DFT results

Formula & Symmetry & Theory & Remark & E$_{mix}$ (ref. Cu$_{3}$In and Ni$_{3}$In, both P63/mmc) [meV atom⁻¹] \\
\hline
InNi$_{2}$Cu & Cmcm, orthorhombic & WC & doubtful: it includes the strain energy of another functional's geometry & -26.91 \\